At the r²SCAN level, Zr2Co2Ir2ZnIn (P-4m2) shows a ρλ along the worst axis of 21.5 ×10⁻¹⁶ Ω m². According to r²SCAN, ZnCu₂ (Cmcm, #63) has a number of electrons in occupied 3d states per Cu atom of 9.8, an occupied Cu 3d band center relative to the Fermi level of -3.25 eV, a number of electrons in occupied 3d states per Zn atom of 10 and an occupied Zn 3d band center relative to the Fermi level of -7.75 eV. According to r²SCAN+rVV10, Tl3GeTe3 (P-1) has a number of electrons in occupied 6s states per Tl atom of 1.9, a barycentre of the filled part of the Tl 6s band referenced to the valence band edge E_v of -4.97 eV, a number of electrons in occupied 6p states per Tl atom of 1.1, a number of electrons in occupied 4s states per Ge atom of 1.4, a barycentre of the filled part of the Ge 4s band referenced to the valence band edge E_v of -9.21 eV and a number of electrons in occupied 4p states per Ge atom of 2.5. According to r²SCAN, In₂Pd₂Mg₃ (R3̄m, #166) has a Re ε_r at 633 nm wavelength of -4.0 and an absorptive part ε_2 of the complex permittivity for 633 nm light of 20. According to r²SCAN + SOC, C₁₅H₁₀BrNO₂ (Cc, #9) has a spin splitting ΔE_VB of 1 meV and a conduction band spin-splitting energy of 0.00 meV. At the r²SCAN level, AgPb2Br5 (C2/c) shows a band gap E_g neglecting spin-orbit coupling (r2SCAN) of 2.34 eV. At the r²SCAN level, ZnPdLa₃ (C2/m, #12) shows a DOS(E_F) of 0.88 per eV per atom. At the r²SCAN level, RhAuAl2 (P4/mmm) shows a L* (CIELAB colour) of 76, an a* value of -1, a yellowness (b*) of 1 and a CIELAB chroma C* of 2. According to HSE, C₁₆H₂₆Co₂O₄P₂ (P1̄, #2) has a calculated energy gap of 4.19 eV. According to r²SCAN shifted to the HSE06 gap, TmSmS₃ (Pnma, #62) has a refractive index for 589 nm light polarised parallel to the a-axis of 2.83, a refractive index at 589 nm for light polarized along b of 2.85 and a refractive index n_c at 589 nm of 2.86. According to r²SCAN, PdMg₄Sr (Pmma, #51) has a Re ε_r at 633 nm wavelength of -10 and an absorptive part ε_2 of the complex permittivity for 633 nm light of 12. At the r²SCAN level, SnNi₄As₃ (Imm2, #44) shows a bulk modulus B_0 of 143 GPa. At the r²SCAN level, Sr3Nb4O12 (Im-3) shows an absolute value of the nuclear quadrupole coupling constant of niobium of 30.1 MHz, a max. NQR freq. (Nb) of 5.01 MHz, an EFG tensor eigenvalue V_zz for O of -0.81 ×10²¹ V/m², an asymmetry parameter η of the O EFG tensor of 0.29, an absolute value of the nuclear quadrupole coupling constant of oxygen of 0.503 MHz and a max. NQR freq. (O) of 0.148 MHz. According to r²SCAN, BaSnF₄ (barium tin tetrafluoride) (Cmcm, #63) has an intralayer electron effective mass of 1.0 m_e, a density-of-states mass of conduction electrons of 3.9 m_e, a N_C (300 K) of 1.9e+20 per cm³, an energy offset of the second conduction band from the first of 1.75 eV, a m_h of 2.5 m_e and an effective mass of holes within the layers of 1.7 m_e. According to r²SCAN+rVV10, BaSrPdCu (R3m) (remark: metallic, and in good metals electrons carry most of the heat) has a K/G of 2.59, a longitudinal elastic wave velocity (v_l) of 2.73 km s⁻¹, a transverse speed of sound of 1.38 km s⁻¹, an average elastic wave velocity v_m of 1.54 km s⁻¹, a T_Debye of 142 K and a glass limit of κ_lat of 0.29 W/mK. According to HSE, ScCuRbTe₃ (Cmcm, #63) has a calculated E_g^SOC of 0.00 eV.